Computed values

[MACE-MPA-0 (machine-learned potential)] Ag3RhCo6 (P3m1): bulk modulus K = 152 GPa
[DFT (PBEsol)] Y2CoNi (P4/mmm): elastic modulus C12 = 51.67 GPa, elastic modulus C13 = 66.73 GPa, elastic modulus C33 = 162.2 GPa, elastic modulus C44 = 37.36 GPa, max. atomic spin moment ms = 0.661 μB, VRH Poisson's ratio = 0.311
[PET-OMat-S (machine-learned potential)] HfMnAu6 (C2/m): formation energy from the elements = -0.28 eV/atom
[vdW-DF2] In2Sn7 (P-31m): average volume per atom = 33.0 Å³/atom
[SevenNet-l3i5 (machine-learned potential)] Ag3LaZr2 (P4/mmm, tetragonal): formation energy from the elements = -0.06 eV/atom
[DFT (r2SCAN)] ordered Sr3Si0.75Ge0.25O (Pm, monoclinic), -3% uniaxial strain parallel to [001]: CBM effective mass = 0.17 m₀
[EAM (force field)] Co5Pd2 (C2/m, monoclinic): average volume per atom = 12.4 Å³/atom
[MS-B86bl] ordered Ta0.75Nb0.25Co2Ga (Pm-3m, cubic), magnetic moments reversed on every other (001) plane (remark: doubtful: the cells may differ in a second way, such as a distortion that only some of them made, so their differences needn't come from the stated change): average DOS within approximately ±0.4 eV of the Fermi level = 0.503 states/eV per atom
[DFT (r2SCAN)] MnFe3Pd3Ni (Pmm2): unit-cell edge length a = 2.723 Å, lattice constant b = 3.639 Å, unit-cell edge length c = 10.83 Å, D_calc = 9.287 g cm⁻³, average nearest-neighbor distance = 2.617 Å, shortest bond length from Ni to its first coordination sphere = 2.593 Å
[DFT (r2SCAN)] CuLa3S7Zr (P6_3, hexagonal): CBM effective mass = 0.77 m₀
[DFT (r2SCAN)] Sc2Pd4ZnIn (C2/m), R-3m order: unit-cell edge length a = 7.858 Å, lattice constant b = 4.550 Å, unit-cell edge length c = 7.913 Å, D_calc = 8.650 g cm⁻³, average nearest-neighbor distance = 2.720 Å
[DFT (r2SCAN)] ordered Hf0.8Zr0.2Se2, atomically thin sheet, in-plane εxx = εyy = +0.75%: average nearest-neighbor distance = 2.682 Å, separation of the outermost nuclei along the surface normal = 3.087 Å, shortest bond length from Zr to its first coordination sphere = 2.703 Å, maximum distance from Zr to its first-shell neighbors = 2.703 Å